## AlGd (Pbcm)
DFT (r2SCAN) results
mean Bader charge on gadolinium atoms: 1.08 e
mean Bader charge on aluminum atoms: -1.08 e

## C11H10AgN3O3 (No. 13)
hybrid DFT (HSE06) results
calculated lowest direct bandgap: 4.01 eV
calculated band gap including spin-orbit coupling: 3.95 eV

## ZrTi2In5 (I4/mmm)
DFT (r2SCAN) results
density of states at the Fermi energy: 0.45 per eV per atom

## PtSn<sub>2</sub>Ti<sub>8</sub> (C2/m)
DFT (r2SCAN) results
ΔE<sub>f</sub>: -0.4 eV/atom

## Bi<sub>4</sub>Ca<sub>2</sub>Sr<sub>3</sub> (P2<sub>1</sub>/c)
r2SCAN+rVV10 results
V<sub>zz</sub>(Ca): -1.72 ×10²¹ V/m²
EFG asymmetry parameter η at the Ca site: 0.58
absolute value of eQV_zz/h at the calcium nucleus: 1.70 MHz
max. NQR freq. (Ca): 0.351 MHz

## LiTl3Te2S6 (C2/m)
DFT (r2SCAN) results
electron effective mass m<sub>e</sub>* at 5° to [10−1]: 0.092 m_0
electron effective mass m<sub>e</sub>* at 2° to [101]: 0.27 m_0
electron effective mass m<sub>e</sub>* along the b direction: 0.37 m_0

## Sn2Se3S (Pmn21)
r2SCAN+rVV10 results
calculated E<sub>g</sub>^dir (with SOC): 0.87 eV

## CoY (R-3m)
r2SCAN+rVV10 results
Drude plasma frequency: 2.95 eV
rms Fermi velocity ⟨v_F²⟩^(1/2): 3.69 ×10⁵ m/s
ρλ: 21.5 ×10⁻¹⁶ Ω m²
smallest principal plasma frequency: 1.19 eV
Drude plasma energy (maximum over directions): 3.51 eV
resistivity × MFP along the best axis: 15.3 ×10⁻¹⁶ Ω m²

## K<sub>2</sub>NpO<sub>6</sub>Ta (Fm-3m)
DFT (r2SCAN) results
ΔE<sub>f</sub>: -2.9 eV/atom

## BrGaTe (Cmc2<sub>1</sub>)
r2SCAN+rVV10 results
mean Bader charge on gallium atoms: 0.86 e
mean Bader charge on tellurium atoms: -0.33 e
mean Bader charge on bromine atoms: -0.53 e

## Nb4Ni2In5 (P2/m)
DFT (r2SCAN) results
volume-normalised absorption cross-section of a small spherical particle in water over 400–700 nm: 12 μm²/μm³
volume-normalised absorption cross-section of a small spherical particle in water over 700–1350 nm: 4.0 μm²/μm³

## C<sub>13</sub>H<sub>7</sub>Cl<sub>3</sub>O<sub>3</sub> (P-1)
r2SCAN+rVV10 results
elastic modulus c<sub>24</sub>: 1.9 GPa
elastic modulus c<sub>25</sub>: -1.8 GPa
elastic modulus c<sub>26</sub>: 0.0 GPa
elastic modulus c<sub>34</sub>: 12.4 GPa
elastic modulus c<sub>35</sub>: 1.3 GPa
elastic modulus c<sub>36</sub>: -0.8 GPa

## LaRhY<sub>2</sub> (Pnma)
DFT (r2SCAN) results
ΔE<sub>f</sub>: -0.5 eV/atom

## CrNi2Ir (Pmm2)
DFT (r2SCAN) results
Drude plasma frequency: 3.78 eV
rms Fermi velocity ⟨v_F²⟩^(1/2): 2.71 ×10⁵ m/s
ρλ: 10.1 ×10⁻¹⁶ Ω m²
smallest principal plasma frequency: 2.69 eV
Drude plasma energy (maximum over directions): 4.72 eV
resistivity × MFP along the best axis: 7.12 ×10⁻¹⁶ Ω m²

## Cs7NbIn3As5 (P-1)
r2SCAN+rVV10 results
mean Bader charge on cesium atoms: 0.71 e
mean Bader charge on niobium atoms: 1.25 e
mean Bader charge on indium atoms: 0.05 e
mean Bader charge on arsenic atoms: -1.27 e

## MnO<sub>8</sub>P<sub>2</sub>Ti (R3)
r2SCAN+U results
ΔE<sub>f</sub>: -2.7 eV/atom

## K<sub>2</sub>MoO<sub>3</sub>S (C2/m)
DFT (r2SCAN) results
nearest-neighbour Mo–O distance: 1.75 Å
nearest-neighbour Mo–S distance: 2.24 Å
nearest-neighbour K–O distance: 2.73 Å

## Cr<sub>4</sub>Mn<sub>5</sub>V (P4/mmm)
DFT (r2SCAN) results
bulk resistivity times mean free path along the axis where the product is largest: 16.3 ×10⁻¹⁶ Ω m²
transport spin polarization P<sub>t</sub>: 72 %

## Ba<sub>3</sub>Bi<sub>2</sub>F<sub>12</sub> (P1)
DFT (r2SCAN) results
calculated E<sub>g</sub>: 5.9 eV

## thallium(I) orthoborate (P6<sub>3</sub>/m)
DFT (r2SCAN) results
in-plane (ab) hole effective mass: 1.4 m_0
hole effective mass along the c axis: 1.2 m_0

## C<sub>18</sub>H<sub>20</sub>CuN<sub>6</sub>O<sub>10</sub> (P-1)
r2SCAN+rVV10 results
copper 3d occupation number per atom: 9.2
band center ε_3d − E<sub>VBM</sub> of occupied Cu states: -2.18 eV
carbon 2p occupation number per atom: 2.4
band center ε_2p − E<sub>VBM</sub> of occupied C states: -5.91 eV
oxygen 2p occupation number per atom: 4.7
band center ε_2p − E<sub>VBM</sub> of occupied O states: -4.00 eV

## BaI<sub>5</sub>NbO<sub>16</sub> (Cc)
r2SCAN with spin–orbit coupling results
spin splitting ΔE<sub>VB</sub>: 0.00 meV
spin splitting of the conduction band: 32 meV

## fluorite-type SrCl2 (Fm-3m)
r2SCAN+rVV10 results
K<sub>0</sub>: 40 GPa
experiment: bulk modulus = 36.2 GPa

## Pd3Au2Al2 (C2/m)
DFT (r2SCAN) results
mean Bader charge on palladium atoms: -0.63 e
mean Bader charge on gold atoms: -1.01 e
mean Bader charge on aluminum atoms: 1.96 e